First-principles data

WMo2Cl12 (space group P-31m) by r2SCAN+U+rVV10 → ab-plane effective electron mass 1.5 m0
Cs3Ce3PaSe8 (space group R-3m) by r2SCAN+rVV10 → ab-plane effective electron mass 35 m0, electron effective mass along the c axis 39 m0
LiBiB2O6 (space group R-3) by DFT-r2SCAN → ab-plane effective electron mass 0.85 m0, electron effective mass along the c axis 49 m0
Sr3La(CN2)2F5 (space group Cm) by DFT-r2SCAN → b-axis electron effective mass 5.6 m0, electron m* at 9° relative to [101] 6.4 m0, electron m* at 9° relative to [10−1] 9.2 m0